Calculated properties

compound & symmetry & system & theory & remark & result \\
\hline
H interstitial near the interface of SiO$_{2}$ on the (0001) and (000-1) faces of 4H-SiC, model 3 & - & 1.7 Å into the 4H-SiC from interface 1, the Si face, (0001), of 4H-SiC against SiO2, bonded to 1 C at charge +1, bonded to 3 Si at charge -1 & r2SCAN meta-GGA & one site in one model; the same calculation in HSE06 missed its lab check & effective correlation energy U (charge 0) -0.77 eV \\
monoclinic ZrO$_{2}$ & - & Nb$_\text{Zr}$-Cl$_\text{O}$ associate, charge -2, on the O site with 3 Zr at 2.05 to 2.16 Å, atom: Nb with 5 O at 2.03 to 2.25 Å, 1 Cl at 2.46 Å and 1 Zr at 2.74 Å, part of the defect & PBEsol ΔSCF on r²SCAN geometries & such values missed their lab check, which had only other elements & core-level Nb 3d binding-energy shift (relative to Nb on Zr's site at charge +1) -4.24 eV \\
SiH$_{2}$(SiH$_{3}$)-SiH$_{3}$ + HO$_{2}$⁻ reaction in water (Si–Si bond oxidation, silicon cluster model) & - & 2 further explicit waters, etchant at 1 mol/L, multistep oxidation & r²SCAN-D4/SMD//B3LYP-D4 & this method missed its lab check & Gibbs energy barrier at 25 °C (largest rise from the reactants or any minimum reached first) 32.4 kJ/mol; log10 of the Eyring rate per bond in s⁻¹ (25 °C, 1 mol/L of etchant) 7.1 \\
a-In–Ga–Zn–O with cation ratio In:Ga:Zn = 2:3:1 & - & O atom (neighbours Ga at 1.81 Å (which has 4 O), Zn at 1.90 Å (4 O), Zn at 2.00 Å (3 O); 3.02 Å from the defect) at an O vacancy (charge 0; the missing O was bonded to 2 In, 1 Ga and 1 Zn; nearest metals Zn at 1.4 Å, In at 1.8 Å, In at 2.3 Å, Ga at 2.7 Å and Ga at 3.8 Å) & LAK on r²SCAN geometries & such values missed their lab check; a learned potential made the glass & quadrupole coupling C_Q of ¹⁷O 4.21 MHz; field-gradient asymmetry η 0.21 \\
splitting of the silicon model compound Si(SiH$_{3}$)(OH)$_{2}$-SiH$_{3}$ at the Si-Si bond by HF in water & - & 1 further explicit water, etchant at 1 mol/L, associative path & ωB97M-V/SMD//B3LYP-D4 & this method missed its lab check & gas-phase electronic part of the Gibbs energy barrier at 25 °C 124.1 kJ/mol; continuum solvation part of the Gibbs energy barrier at 25 °C -76.6 kJ/mol; zero-point part of the Gibbs energy barrier at 25 °C 0.8 kJ/mol; thermal enthalpy part of the Gibbs energy barrier at 25 °C 0.2 kJ/mol; entropic (-TΔS) part of the Gibbs energy barrier at 25 °C 40.2 kJ/mol \\
rutile GeO$_{2}$ & P4$_{2}$/mnm, tetragonal & point defect Pt$_\text{Ge}$, charge +1, spin 1/2, about D2h symmetry, nucleus: Ge with 6 O at 1.87 to 1.93 Å, 3.47 Å from the atom with the most spin, mean of 4 alike & DD-PBE0 on HSE06 geometries & the isotropic part lacks core polarization & isotropic ⁷³Ge hyperfine coupling a 0.69 MHz; axial ⁷³Ge hyperfine coupling b (A∥ = a + 2b) -0.03 MHz \\
CoSi$_{2}$ & Fm$\bar{3}$m, cubic & randomly distributed Sn_Si substitutional defects, 12.1 per 100 lattice sites, or 18% of the Si sites & DFT (PBEsol) & - & typical distance from Sn to the nearest Sn 2.90 Å; typical distance from Sn to the nearest Co 2.45 Å; typical distance from Sn to the nearest Si 2.74 Å; typical distance from Co to the nearest Co 3.67 Å; typical distance from Co to the nearest Si 2.27 Å; typical distance from Si to the nearest Si 2.61 Å \\
bare (010) face of beta-Ga$_{2}$O$_{3}$ & - & C atom (bonded to 3 H and C) of intact adsorbed EtOH, coverage 0.73 per nm² & PBEsol ΔSCF on r²SCAN+rVV10 geometries & its lab check passed, but had no case like this; the surface is metastable, as it has a lower form & core-level C 1s binding energy (from the vacuum level of the adsorbate-free surface, calibrated to one measured line) 290.80 eV \\
ferroelectric Pca2_1 Hf$_{0.5}$Zr$_{0.5}$O$_{2}$(001) film sandwiched between Ti-terminated TiN(111) electrodes under short-circuit conditions & - & 8 cation planes thick, ordered alloy, rock-salt TiN strained to fit the film, abrupt single-domain model, polarization counted from cubic fluorite, with 1/6 O added for each outermost cation at its top interface, polarized toward the top interface & r²SCAN+rVV10 & not checked against measurements; sensitive to spin & out-of-plane electric field in the film (negative if it opposes the polarization) -1.3 MV/cm \\
an extra Zn atom in amorphous SiOCN with 11% H & - & charge 0, mean over cells' lowest sites & r2SCAN meta-GGA & not checked against measurements; the glass is a bond-switching model & solution energy (against bulk Zn) 0.46 eV; solution energy (against a free Zn atom) -1.02 eV \\
a free-standing (0001) film of 6 cation layers cut from hexagonal (P-3m1) La2O3 & - & indexed on a 3.9 × 3.9 × 6.1 Å cell, 2×2 cell, bare, doped with 1 Al for La per 53 Å² cell, dopants in the outermost cation layer & r²SCAN+rVV10 & not checked against measurements; includes a lasting rearrangement of the host & mean change on doping in the bond vectors of cation layer 1 (counted from the face near the dopants) 1.63 Å; mean change on doping in the bond vectors of cation layer 2 (counted from the face near the dopants) 0.51 Å; mean change on doping in the bond vectors of cation layer 3 (counted from the face near the dopants) 0.09 Å; mean change on doping in the bond vectors of cation layer 4 (counted from the face near the dopants) 0.05 Å; mean change on doping in the bond vectors of cation layer 5 (counted from the face near the dopants) 0.03 Å; mean change on doping in the bond vectors of cation layer 6 (counted from the face near the dopants) 0.03 Å \\
otherwise H-covered Si(111) & - & band of the symmetric Si-H stretch of SiH3 bonded to Si (one mode per cell) at the reacting site after the step Si2H6(g) → Si2H5* + H* (at two neighbouring top atoms (bare Si and bare Si)), 1.2 nm² cell & rev-vdW-DF2 & not checked against measurements; the product may have lower forms & infrared intensity (per cell, field normal to the surface) 38 km/mol \\
reaction Sc(MeCp)3* → Sc(cyclo[C(CH2)CHCHCHCH])(MeCp)2* + H* on Al/Sc-terminated Al3Sc(111) precovered with 2.0 (MeCp) per nm² & - & 2.03 nm² cell & harmonic transition-state theory on RPBE//rev-vdW-DF2 & the surface itself rearranges; may be too fast, as any rise to the separated fragments isn't counted; the reactant is unbound in this method, so this means little & log10 of the forward rate constant in s⁻¹ (200 °C) 4.4; log10 of the forward rate constant in s⁻¹ (300 °C) 5.9; log10 of the forward rate constant in s⁻¹ (400 °C) 7.1 \\
ScAl & Pm$\bar{3}$m, cubic & Bi impurity, rich limits set by the pure elements or spontaneous vacancies, ignoring other compounds & optB86b-vdW on r²SCAN geometries & the same calculation in r2SCAN missed its lab check; this route is in doubt & equilibrium activation energy of diffusion by Al vacancies, from its most stable site (Sc-rich) 2.57 eV; equilibrium activation energy of diffusion by Al vacancies, from its most stable site (Al-rich) 3.52 eV \\
zinc-blende GaP & F-43m & Cd on Ga's site next to N on P's site, charge -1, C3v symmetry, local vibrational mode: the 2nd highest of 2 & r2SCAN meta-GGA & - & harmonic wavenumber 441 cm-1; harmonic wavenumber (64-site cell, one k-point) 450 cm-1; harmonic wavenumber (¹⁵N in place of ¹⁴N at the defect's N) 429 cm-1 \\
amorphous ternary oxide containing indium and zinc in a mole ratio of 2 to 1 & - & In atom (bonded to 6 O; 3.85 Å from the defect) at interstitial H (charge -1; as a hydroxyl; nearest metals In at 2.2 Å, In at 2.5 Å, Zn at 2.5 Å, In at 2.9 Å and Zn at 3.2 Å) & LAK on r²SCAN geometries & such values missed their lab check, which had only other elements; a learned potential made the glass; it may ionize in a larger cell; metals trap two of the electrons, and in HSE06 such forms are almost never as stable as charge +1 & quadrupole coupling C_Q of ¹¹⁵In 44 MHz \\
bare Ti(0001) & - & ordered monolayer of the phosphonic acid C12H27O3P (R-PO(OH)2 → RPO3H* + ½ H2, R = dodecyl) & BEEF-vdW on rev-vdW-DF2 geometries & this kind of calculation missed its lab check; r2SCAN+rVV10's magnetism here may be an artefact; at one density or more, without spin, though the layer may be magnetic; at one density or more, a packing that reacted further is lower, so the layer may not last & packing density with the lowest energy per molecule (out of 3.37, 3.85 and 4.49) 3.37 molecules/nm² \\
reaction Ti(CH3)Cp2* → Ti(CH3)(Cp)* + (Cp)* on Si/Ti-terminated Ti5Si3(0001) & - & - & rev-vdW-DF2 & this method missed its lab check; the program warned about an electronic state; an adsorbate's ring lies on the surface, and has nearly left its metal; an earlier saddle may be higher & activation barrier from the adsorbed reactant 0.68 eV \\
amorphous In-Ga oxide (In:Ga = 2:1) & - & O atom (of a hydroxyl; neighbours In at 2.23 Å (which has 6 O), In at 2.26 Å (5 O); H at 0.971 Å; 0.97 Å from the defect) at interstitial H (charge +1; as a hydroxyl; nearest metals In at 2.6 Å, In at 2.6 Å, In at 2.8 Å, Ga at 2.8 Å and Ga at 3.0 Å) & r²SCAN with half a core hole & such values missed their lab check; a learned potential made the glass & shift of the onset of the O K-edge absorption (relative to the same atom without the defect) 2.07 eV; shift of the centroid of the O K-edge absorption (relative to the same atom without the defect) 1.09 eV \\
clean Ru(0001) surface & - & band of the in-plane vibration of H bonded to three Ru (mixed with the up-and-down vibration of H bonded to three Ru; the higher in wavenumber of 2 such; 3 modes per cell) at the reacting site before the step SiH2* → SiH* + H* (earlier: SiH4 dissociates at its bond to H, then the fragment gives H to the face), 1.0 nm² cell & r²SCAN+rVV10 & such values missed their lab check in r2SCAN+rVV10; one H had left the Si atom beforehand, which the equation doesn't show & harmonic wavenumber (intensity-weighted mean) 759 cm-1; harmonic wavenumber with D in place of H 537 cm-1 \\
an extra Zn atom in organosilicate glass (SiCOH) with two methyl groups to three Si & - & charge 0, mean over cells & PBEsol on r²SCAN geometries & not checked against measurements; the glass is a bond-switching model; a lower path may be missing & barrier to migrate 10 Å from its lowest site 0.83 eV \\
Al$_{7}$BN$_{8}$ & Cm, monoclinic & point defect Pb$_\text{B}$, an ordered alloy & HSE06 hybrid DFT & a charge may not be stable; this method missed its lab check on levels & emission width at 300 K (hole capture at charge 0) 0.65 eV \\
amorphous ternary oxide containing gallium and zinc in a mole ratio of 1 to 1 & - & O atom (bonded to 2 Ga and 2 Zn; to 2 Ga and 1 Zn without the defect; 2.77 Å from the defect) at an O vacancy holding one H (charge -1; as H on metal; the missing O was bonded to 2 Ga and 1 Zn; nearest metals Ga at 1.2 Å, Ga at 1.7 Å, Zn at 2.7 Å, Ga at 3.5 Å and Zn at 3.6 Å) & LAK on r²SCAN geometries & such values missed their lab check; a learned potential made the glass; metals trap two of the electrons & quadrupole coupling C_Q of ¹⁷O 3.39 MHz \\
F diffusion toward the bulk at the Cu(100) surface & - & the most weakly bound atom of an adsorbed layer of 10.2 F atoms/nm² (6 per cell), with the others left on the surface, from its most stable site on the surface to that 2.15 to 4.3 Å deep & rev-vdW-DF2 + harmonic transition-state theory & not checked against measurements; a lower route may have been missed; rough, as the saddle is mainly a motion of other atoms; the saddle leads to a state with another adatom moved & log10 of the rate constant in s⁻¹ (200 °C) -15.1; log10 of the rate constant in s⁻¹ (300 °C) -10.4; log10 of the rate constant in s⁻¹ (400 °C) -7.0 \\